Computed values

| formula | system | theory | remark | result |
|---|---|---|---|---|
| clean Cu(111) | (tert-butylimido)tris(dimethylamido)tantalum adsorbed on a full inhibitor layer of aniline (bound by aniline → C6H6N* + ½ H2; 5.4 per nm²), 1.48 nm² supercell | transition-state theory on optB88-vdW//r2SCAN+rVV10 | not checked against measurements; with estimated vibrations | log10[k_des,mol (s⁻¹)] at 150 °C 10.0; log10[k_des,mol (s⁻¹)] at 250 °C 11.9 |
| clean W(110) | reaction HfCp2Cl2 → C10H9Cl2Hf* + H* (by C-H scission; HfCp2Cl2 = dichlorobis(cyclopentadienyl)hafnium) at a full inhibitor layer of aniline (bound by aniline → C6H6N* + ½ H2; 2.7 per nm²), less one molecule per cell,, 1.48 nm² supercell | r2SCAN+rVV10 | not checked against measurements | transition-state energy referenced to the reactants at infinite separation -0.78 eV; reaction barrier from the adsorbed state 0.74 eV; transition-state destabilization by the inhibitor (positive if raised), inhibited minus uninhibited surface at their respective best sites 1.55 eV; reaction energy from the separated reactants to the adsorbed products -1.68 eV |
| amorphous HfO2 surface bearing 6.7 OH groups per nm² | ZrCl4 adsorbed on a full inhibitor layer of aniline (bound by aniline + OH* → C6H6N* + H2O; 4.2 per nm²), less one molecule per cell,, 1.19 nm² supercell | r2SCAN+rVV10 | not checked against measurements; includes a rearrangement of the surface; one patch of a glass that a learned potential made | molecular ΔE_ads (negative for binding) -1.70 eV |
| dried amorphous SiO2, with strained, exposed Si and 1.4 free OH per nm² | reaction [C4H9S]* + Ru(tmm)(CO)3 → [C4H9S]Ru(tmm)(CO)2* + CO (Ru(tmm)(CO)3 = tricarbonyl(trimethylenemethane)ruthenium) at a full inhibitor layer of butanethiol (bound by BuSH → C4H9S* + H*; 0.7 per nm²), 1.45 nm² cell | ωB97M-V//r2SCAN+rVV10 | not checked against measurements; one patch of a glass that a learned potential made; the slab has a lower form | reaction energy from the separated reactants to the adsorbed products -0.02 eV; overall reaction energy, separated reactants to separated products 0.19 eV |
| bare TiN(100) | reaction MoO2(acac)2 → C10H13MoO6* + H* (by C-H scission, on the surface's metal atoms; MoO2(acac)2 = bis(acetylacetonato)dioxomolybdenum) at a full inhibitor layer of aniline (bound by aniline → C6H6N* + ½ H2; 4.5 per nm²), 1.78 nm² cell, gas at 10 Pa | transition-state theory on r2SCAN+rVV10 | not checked against measurements; from a constrained structure, not a true saddle; its electronic state is in doubt; with estimated vibrations | activation energy of the reaction from the adsorbed state, from the local Arrhenius slope at 250 °C 3.39 eV; log10 of the forward prefactor in s⁻¹ at 250 °C, with the adsorbed state as the initial state 9.0; decadic logarithm of the rate coefficient in s⁻¹ for reaction out of the adsorbed state at 250 °C -23.7; log10 γ (γ = reaction probability per collision) at 250 °C -36.7 |
| 0.25 ML O(hcp)/Ru(0001) in the (2×2) phase | reaction Hf(OtBu)4 → C16H35HfO4* + H* (by C-H scission, on the surface's metal atoms; Hf(OtBu)4 = tetrakis(tert-butoxo)hafnium), 1.76 nm² slab cell, gas phase at 10 Pa | transition-state theory on rev-vdW-DF2//r2SCAN+rVV10 | this method missed its lab check on sticking probabilities; with estimated vibrations | log10 γ (γ = reaction probability per collision) at 250 °C -0.9 |
| hydroxylated monoclinic ZrO2(-111), with 4.5 bridging OH per nm² | tetrakis(dimethylamido)zirconium adsorbed on a full inhibitor layer of acetylacetone (enol) (bound by Hacac + OH* → C5H7O2* + H2O; 3.0 per nm²), 1.33 nm² cell | optB88-vdW//r2SCAN+rVV10 | not checked against measurements | molecular ΔE_ads (negative for binding) -0.85 eV |
| amorphous Al2O3 surface bearing 7.2 OH groups per nm² | MoCl5 adsorbed on a full inhibitor layer of FC6H4NH2 (bound by FC6H4NH2 + OH* → C6H5NF* + H2O; 3.6 per nm²), 1.11 nm² supercell | optB88-vdW//r2SCAN+rVV10 | not checked against measurements; one patch of a glass that a learned potential made; the adsorbed precursor is ionized, so this holds only at about one per cell; the slab has a lower form | molecular ΔE_ads (negative for binding) -1.03 eV |
| clean Ir(111) | tetrakis(dimethylamido)hafnium adsorbed on a full inhibitor layer of (dimethylamino)trimethylsilane (bound by SiMe3(NMe2) → SiC5H14N* + ½ H2; 1.9 per nm²), less one molecule per cell,, 1.59 nm² slab cell, gas phase at 10 Pa | transition-state theory on r2SCAN+rVV10 | not checked against measurements; with estimated vibrations | log₁₀ of the equilibrium fractional surface coverage of the undissociated molecule at 250 °C, reactions excluded 0.0 |
| amorphous MoO3 with an OH density of 4.1 nm⁻², as a model of native Mo oxide | reaction O-[C4H12NSi]* + MoCl5 → O-MoCl4* + [C4H12NSi]Cl at a full inhibitor layer of bis(dimethylamino)dimethylsilane (bound by SiMe2(NMe2)2 + H* → SiC4H12N* + C2H7N; 2.0 per nm²), 1.46 nm² supercell | r2SCAN+rVV10 | not checked against measurements; a structure isn't fully relaxed; one patch of a glass that a learned potential made | reaction barrier from the adsorbed state 0.83 eV |